CaO2 [C2/c]
functional: RPA@r2SCAN
relative total energy (Immm phase taken as zero): -15.21 meV/atom

TiMo3 [P4/mmm]
functional: EAM (force field)
relative total energy (Immm phase taken as zero): 2.37 meV/atom

α-N [Pa-3]
functional: PBEsol+D3(BJ)
remark: doubtful: it includes the strain energy of another functional's geometry
relative total energy (Immm phase taken as zero): -11.58 meV/atom

LaO2 [C2/m]
functional: optB88-vdW
relative total energy (Immm phase taken as zero): -85.58 meV/atom

GaO [F-43m]
functional: hybrid DFT (HSE06)
remark: doubtful: it includes the strain energy of another functional's geometry
relative total energy (Immm phase taken as zero): 677.8 meV/atom